First-principles data

| compound | symmetry | case | method | remark | formation energy [eV] |
|---|---|---|---|---|---|
| Ba2BiTaO6 | I4/m | neutral vacancy on the oxygen sublattice (5-fold site), 30-atom cell, chemical potentials of the pure elements | SevenNet-0 (machine-learned potential) | - | 4.98 |
| SnSi7 | P3m1 | neutral vacancy on the tin sublattice, supercell of 32 atoms, under silicon-rich conditions | SevenNet-0 (machine-learned potential) | - | 1.92 |
| Mo2SSe2Te | P3m1 | neutral vacancy on the sulfur sublattice, 24-atom cell, chemical potentials of the pure elements | vdW-DF2 | doubtful: it includes the strain energy of another functional's geometry | 3.10 |
| TiTaCo6 | P4/mmm | neutral tantalum antisite on the titanium site, 32-atom cell, chemical potentials of the pure elements | PET-OMat-S (machine-learned potential) | - | 0.12 |